First-principles data

DFT-PBEsol run on tetragonal TaRu, +2% biaxial strain in the (110) plane, other dimensions held finished: mean NN distance = 2.748 Å, distance from ruthenium to the closest atom in its first coordination shell = 2.748 Å, maximum distance from Ru to its first-shell neighbors = 3.458 Å
DFT-PBEsol run on zinc germanate (Zn2GeO4) (I-42d), on the lattice of Zn2SiO4 finished: mean NN distance = 1.810 Å, average distance from the Ge site to its 4 nearest neighbors = 1.759 Å
DFT-PBEsol run on CrSbS3, sheet, -1.2% biaxial strain in its plane finished: mean NN distance = 2.389 Å, separation of the outermost nuclei along the surface normal = 6.329 Å, distance from sulfur to the closest atom in its first coordination shell = 2.209 Å, maximum distance from S to its first-shell neighbors = 2.618 Å
PBE+D3(BJ) run on platinum(IV) sulfide (PtS2) (P6_3mc), on the lattice of SnS2 finished: mean NN distance = 2.422 Å, average distance from the Pt site to its 6 nearest neighbors = 2.422 Å
DFT-PBEsol run on MoSb (P6_3/mmc), on the lattice of CrSb finished: mean NN distance = 2.696 Å, average distance from the Mo site to its 8 nearest neighbors = 2.741 Å
DFT-PBE run on TaVO4 (Cmmm), on the lattice of TaNbO4 finished: mean NN distance = 2.017 Å, average distance from the V site to its 6 nearest neighbors = 2.068 Å
DFT (r2SCAN) run on Mo5Ag2 (Fmmm), -2.25% biaxial strain in the (001) plane, other dimensions held finished: mean NN distance = 2.626 Å, distance from silver to the closest atom in its first coordination shell = 2.626 Å, maximum distance from Ag to its first-shell neighbors = 3.199 Å
DFT-PBEsol run on LiIr (P-6m2), +4.5% shear strain between [0001] and [11-20] finished: mean NN distance = 2.616 Å, distance from iridium to the closest atom in its first coordination shell = 2.616 Å, maximum distance from Ir to its first-shell neighbors = 2.713 Å
DFT-PBE run on ordered Cd0.25Zn0.75O (Cm), on the lattice of MgZn3O4 finished: mean NN distance = 1.971 Å, average distance from the Cd site to its 4 nearest neighbors = 2.135 Å
DFT-PBE run on ordered Hg0.25Cd0.75S0.75Se0.25 (P3m1), on the lattice of HgZn3S3Se finished: mean NN distance = 2.428 Å, average distance from the Cd site to its 4 nearest neighbors = 2.429 Å
DFT-PBE run on Sn3Se2Te (Immm), on the lattice of Pb3Se2Te finished: mean NN distance = 3.112 Å, average distance from the Sn site to its 6 nearest neighbors = 3.165 Å
DFT-PBEsol run on Co2Ni2Al3 (R-3m), +2.4% biaxial strain in the (0001) plane, other dimensions held (remark: doubtful) finished: mean NN distance = 2.447 Å, distance from cobalt to the closest atom in its first coordination shell = 2.424 Å
DFT-PBE run on GeBiGaSe4 (I-4m2), on the lattice of GeBiSbSe4 finished: mean NN distance = 2.756 Å, average distance from the Ga site to its 6 nearest neighbors = 2.789 Å
DFT-PBE run on NaLiSbNbS6 (R3), +4.5% uniaxial strain along [0001], other dimensions held finished: mean NN distance = 2.500 Å, distance from sulfur to the closest atom in its first coordination shell = 2.362 Å, maximum distance from S to its first-shell neighbors = 3.084 Å
DFT (r2SCAN) run on LaRhGe3 (I4mm), +2% biaxial strain in the (001) plane, other dimensions held finished: mean NN distance = 2.621 Å, distance from germanium to the closest atom in its first coordination shell = 2.427 Å, maximum distance from Ge to its first-shell neighbors = 2.775 Å
DFT-PBE run on SnSb2S2Te2, atomically thin sheet, +2% biaxial strain in its plane finished: mean NN distance = 2.912 Å, separation of the outermost nuclei along the surface normal = 10.11 Å, distance from tin to the closest atom in its first coordination shell = 2.958 Å, maximum distance from Sn to its first-shell neighbors = 3.258 Å